DFT results

We ran r2SCAN on SiGe (F-43m) with a substitutional thallium concentration of 1.5×10²¹ cm⁻³ (6.25% of the germanium sublattice) (atomically ordered alloy, neutral dopants on a regular lattice, r2SCAN cell of the dopant-free crystal, SOC off) (remark: the same calculation in HSE06 missed its lab check) and found that its calculated change in Eg with doping (host-like valence edge to host-like conduction edge) is -0.194 eV.
We ran r2SCAN on r2SCAN+rVV10 geometries on 2H-MoSe2:V (P63/mmc, 12.5% Mo-site substitution, [V] = 2.0×10²¹ cm⁻³) (layered crystal in bulk form, neutral dopant superlattice, r2SCAN+rVV10 cell parameters of the undoped host, SOC excluded) (remark: the same calculation in HSE06 missed its lab check) and found that its calculated change in Eg with doping (host-like valence edge to host-like conduction edge) is -0.115 eV.
When monoclinic β-Ga2O3 (C2/m) with 2.5% of the Ga atoms replaced by In (9.5×10²⁰ cm⁻³) (neutral dopants periodically arranged on sites with 6-fold oxygen coordination, undoped lattice constants from r2SCAN, SOC omitted) is calculated with HSE06 on r2SCAN geometries (remark: this method missed its lab check), the calculated change in Eg with doping (host-like valence edge to host-like conduction edge) is 0.015 eV.
When InP (F-43m) at a substitutional Te doping level of 6.1×10²⁰ cm⁻³ (P-site dopant fraction x = 3.12%) (periodic impurity array (q = 0), undoped r2SCAN+rVV10 latt. params., w/o SOC) is calculated with TASK on r2SCAN geometries (remark: the same calculation in HSE06 missed its lab check), the calculated change in Eg with doping (host-like valence edge to host-like conduction edge) is -0.006 eV.
When 2H-stacked MoSe2 (P63/mmc) in which tantalum substitutes for 4.17% of the molybdenum atoms (impurity density 6.7×10²⁰ cm⁻³) (layered crystal in bulk form, neutral dopant superlattice, r2SCAN+rVV10 cell parameters of the undoped host, SOC excluded) is calculated with HSE06 on r2SCAN+rVV10 geometries (remark: this method missed its lab check), the calculated change in Eg with doping (host-like valence edge to host-like conduction edge) is -0.061 eV.
We ran LAK on r2SCAN geometries on 4H-SiC (P63mc) with a substitutional Ge concentration of 1.0×10²¹/cm³ (2.08% of Si lattice sites) (ordered array of neutral impurities on hexagonal (h) sites, 4 nearest-neighbor C, pure host's r2SCAN lattice, local symmetry 3m, spin-orbit coupling neglected) (remark: the same calculation in HSE06 missed its lab check; another form is close in energy, and other methods may prefer it) and found that its calculated change in Eg with doping (host-like valence edge to host-like conduction edge) is 0.011 eV.
When In-substituted Si3Ge (P-4m2, 2.08% of Si atoms replaced, dopant density 7.5×10²⁰ cm⁻³) (ordered alloy, periodic array of neutral dopants, site beside 2 Si and 2 Ge, at the undoped r2SCAN lattice, site symmetry mm2, no spin-orbit coupling) is calculated with TASK on r2SCAN geometries (remark: the same calculation in HSE06 missed its lab check; another form is close in energy, and other methods may prefer it), the calculated change in Eg with doping (host-like valence edge to host-like conduction edge) is -0.118 eV.
We ran r2SCAN on β-Ga2O3 (space group C2/m) doped with 3.2×10²¹ cm⁻³ Mo (8.33% substitution on the Ga sublattice) (neutral dopants periodically arranged on sites with 6-fold oxygen coordination, undoped lattice constants from r2SCAN, SOC omitted) (remark: not checked against measurements; other states lie between the host-like edges) and found that its calculated change in Eg with doping (host-like valence edge to host-like conduction edge) is 0.325 eV.
When B-substituted Si3Ge (P-4m2, 2.08% of Si atoms replaced, dopant density 7.5×10²⁰ cm⁻³) (ordered alloy, periodic array of neutral dopants, site beside 4 Si, at the undoped r2SCAN lattice, site symmetry -42m, no spin-orbit coupling) is calculated with LAK on r2SCAN geometries (remark: the same calculation in HSE06 missed its lab check; another form is close in energy, and other methods may prefer it), the calculated change in Eg with doping (host-like valence edge to host-like conduction edge) is -0.049 eV.
We ran TASK on r2SCAN geometries on C-substituted Si3Ge (P-4m2, 0.694% of Si atoms replaced, dopant density 2.5×10²⁰ cm⁻³) (ordered alloy, periodic array of neutral dopants, site beside 4 Si, at the undoped r2SCAN lattice, site symmetry -42m, no spin-orbit coupling) (remark: the same calculation in HSE06 missed its lab check; another form is close in energy, and other methods may prefer it) and found that its calculated change in Eg with doping (host-like valence edge to host-like conduction edge) is -0.010 eV.
When 2H-stacked MoS2 (P63/mmc) in which phosphorus substitutes for 2.08% of the sulfur atoms (impurity density 7.7×10²⁰ cm⁻³) (layered crystal in bulk form, neutral dopant superlattice, r2SCAN+rVV10 cell parameters of the undoped host, SOC excluded) is calculated with TASK on r2SCAN+rVV10 geometries (remark: the same calculation in HSE06 missed its lab check; the band edge that is followed isn't the host's outermost in this method), the calculated change in Eg with doping (host-like valence edge to host-like conduction edge) is -0.089 eV.
We ran r2SCAN on In-site-doped InGaZnO4 (R3m, Sn/(Sn + In) = 4 at.%, N_Sn = 4.9×10²⁰ cm⁻³) (host crystal with unmixed Ga and Zn layers at its undoped r2SCAN lattice constants, regularly spaced neutral dopants, without spin-orbit effects) (remark: the same calculation in HSE06 missed its lab check) and found that its calculated change in Eg with doping (host-like valence edge to host-like conduction edge) is -0.054 eV.
We ran r2SCAN on SiGe (F-43m) at a substitutional Bi doping level of 8.7×10²⁰ cm⁻³ (Ge-site dopant fraction x = 3.7%) (atomically ordered alloy, neutral dopants on a regular lattice, r2SCAN cell of the dopant-free crystal, SOC off) (remark: the same calculation in HSE06 missed its lab check) and found that its calculated change in Eg with doping (host-like valence edge to host-like conduction edge) is -0.053 eV.
We ran HSE06 on r2SCAN geometries on β-Ga2O3 (space group C2/m) doped with 3.2×10²¹ cm⁻³ In (8.33% substitution on the Ga sublattice) (neutral dopants periodically arranged on sites with 6-fold oxygen coordination, undoped lattice constants from r2SCAN, SOC omitted) (remark: this method missed its lab check) and found that its calculated change in Eg with doping (host-like valence edge to host-like conduction edge) is 0.044 eV.
When C-doped Si (Fd-3m, 2.3×10²⁰ cm⁻³, 0.463 at.% substitutional C) (without spin-orbit coupling, periodic arrangement of neutral dopant atoms, undoped bulk r2SCAN cell dimensions) is calculated with r2SCAN (remark: the same calculation in HSE06 missed its lab check), the calculated change in Eg with doping (host-like valence edge to host-like conduction edge) is 0.003 eV.
When heavily tin-doped 3C-SiC (F-43m, doping concentration 1.8×10²¹ cm⁻³, 3.7% Si-site substitution) (without spin-orbit coupling, periodic arrangement of neutral dopant atoms, undoped bulk r2SCAN cell dimensions) is calculated with LAK on r2SCAN geometries (remark: the same calculation in HSE06 missed its lab check), the calculated change in Eg with doping (host-like valence edge to host-like conduction edge) is -0.071 eV.